Task: estimate the DFT-r2SCAN result for a Ga vacancy with added 3 H near the interface of pseudomorphic Al0.25Ga0.75N on GaN(0001) (4.2 Å into the Al0.25Ga0.75N from interface 1, the Ga face, (0001), of GaN against Al0.25Ga0.75N) (remark: one site in one model; a broken-symmetry spin state; not checked against measurements).
Answer: −ΔE for the capture of 3 free H atoms, with q = +1 before and after capture 13.84 eV